DFT results

compound & space group & system & method & specific surface energy [J/m^2] \\
\hline
Fe4Co3 & R-3m & (0001) surface, 11.3 Å film & MACE-MPA-0 (machine-learned potential) & 2.58 \\